When O vacancy in Na3VO4·3H2O (R3) (site 3a at 0 0 0.81) is calculated with DD-RSH-CAM (remark: further charges may be stable), the double donor level (2+/1+) above E$_{v}$ is 4.76 eV, the double donor level (2+/1+) below E$_{c}$ is 3.88 eV and the donor level (1+/0) above E$_{v}$ is 5.52 eV.
We ran HSE06 on In vacancy in wurtzite InN (P63mc) and found that its double donor level (2+/1+) above E$_{v}$ is 0.56 eV, its double donor level (2+/1+) below E$_{c}$ is 0.11 eV, its donor level (1+/0) above E$_{v}$ is 0.67 eV and its donor ionization energy (1+/0) is 0.00 eV.
When F on Se's site in Cu2CdSiSe3S (Cm) (site 2a at 0.64 0 0.22) is calculated with DD-RSH-CAM, the donor level (1+/0) above E$_{v}$ is 2.00 eV and the donor ionization energy (1+/0) is 0.18 eV.
We ran DD-RSH-CAM on a H interstitial in Ag1 Te1 Tl1 (Pnma) and found that its transition level (1+/1−) above E$_{v}$ is 0.76 eV and its transition level (1+/1−) below E$_{c}$ is 0.31 eV.
We ran r2SCAN+rVV10 with HSE06 band edges on S substituting for O in C$_{12}$H$_{10}$Dy$_{2}$O$_{16}$ (P$\bar{1}$) (site 2i at 0.19 0.44 0.43) (remark: 4f levels left out) and found that its double donor level (2+/1+) above E$_{v}$ is 0.21 eV and its acceptor level (0/1−) below E$_{c}$ is 0.54 eV.
We ran DD-RSH-CAM on the Si vacancy in Ca1 Si1 Sr1 (Pnma) (remark: further charges may be stable) and found that its double donor level (2+/1+) above E$_{v}$ is 0.72 eV and its double donor level (2+/1+) below E$_{c}$ is 0.09 eV.
When the Sn self-interstitial in antiperovskite Sr$_{3}$SnO (Pm$\bar{3}$m) is calculated with HSE06 (remark: further charges may be stable), the double acceptor level (1−/2−) above E$_{v}$ is 0.10 eV and the double acceptor level (1−/2−) below E$_{c}$ is 0.06 eV.
We ran r2SCAN with HSE06 band edges on Nb substituting for Hf in Hf3 Lu4 O12 (P$\bar{1}$) (site 1a at 0 0 0) and found that its triple acceptor level (2−/3−) above E$_{v}$ is 5.38 eV and its triple acceptor level (2−/3−) below E$_{c}$ is 0.82 eV.
We ran HSE06 on the As vacancy in As4 Be2 Ge1 Si1 (I$\bar{4}$) and found that its donor level (1+/0) above E$_{v}$ is 0.33 eV, its donor ionization energy (1+/0) is 0.93 eV, its acceptor ionization energy (0/1−) is 0.88 eV and its acceptor level (0/1−) below E$_{c}$ is 0.38 eV.
When a H interstitial in Ag1 P1 Sr1 (P6$_{3}$/mmc) is calculated with DD-RSH-CAM (remark: further charges may be stable), the transition level (1+/1−) above E$_{v}$ is 0.09 eV and the transition level (1+/1−) below E$_{c}$ is 0.76 eV.
We ran r2SCAN with HSE06 band edges on vanadium substituting for La in La4 O7 S3 Si2 (I4$_{1}$/amd) (site 16h at 0 0.01 0.34) (remark: further charges may be stable) and found that its double donor level (2+/1+) above E$_{v}$ is 0.09 eV.
We ran HSE06 on interstitial Ag in amorphous LaAlO3 (mean over sites) (remark: this method failed its lab check; a learned potential made the glass) and found that its triple donor level (3+/2+) above E$_{v}$ is 1.11 eV and its triple donor level (3+/2+) below E$_{c}$ is 4.16 eV.
We ran DD-RSH-CAM on the S vacancy in F1 S1 Tb1 (P4/nmm) (remark: further charges may be stable; 4f levels left out) and found that its double donor level (2+/1+) above E$_{v}$ is 2.37 eV and its double donor level (2+/1+) below E$_{c}$ is 0.27 eV.
We ran r2SCAN with HSE06 band edges on C substituting for P in B1 Ba3 O3 P1 (P6$_{3}$/mmc) and found that its double donor level (2+/1+) above E$_{v}$ is 0.17 eV.
When the N vacancy in C$_{7}$H$_{7}$NO$_{6}$Sr (P$\bar{1}$) is calculated with HSE06, the donor level (1+/0) above E$_{v}$ is 0.59 eV.
We ran HSE06 on a Cu antisite on the Hg site in aktashite (Cu$_{6}$Hg$_{3}$As$_{4}$S$_{12}$) and found that its acceptor ionization energy (0/1−) is 0.04 eV and its acceptor level (0/1−) below E$_{c}$ is 1.21 eV.